[r2SCAN] WRh5 (Cmmm): nearest-neighbour W–Rh distance = 2.64 Å, minimum Rh–Rh interatomic distance = 2.65 Å
[r2SCAN] La2CoB10 (Pbam): interband ε2 at 3 eV = 10, interband ε2 at 5 eV = 7.7
[r2SCAN] WMnRhIr (Pmmm): EFG tensor eigenvalue Vzz for Rh = 3.01 ×10²¹ V/m², ηQ(Rh) = 0.21
[r2SCAN] Y2Cu4Ga3Ge (P-4m2): plasma frequency = 5.39 eV, rms electron group velocity at EF = 6.74 ×10⁵ m/s, product of resistivity and mean free path = 12.1 ×10⁻¹⁶ Ω m², minimum plasma frequency = 4.53 eV, largest principal plasma frequency = 5.77 eV, ρλ product along the best axis = 10.7 ×10⁻¹⁶ Ω m²